Calculations on Zn_5 cluster on uncovered β-Si$_{3}$N$_{4}$(0001) (unreacted with the surface) with GGA-PBEsol (remark: the same calculation in r2SCAN+rVV10 missed its lab check; the surface is metastable, as it has a lower form) yield an energy of the heaped or upright form relative to the flat-lying form of 0.50 eV.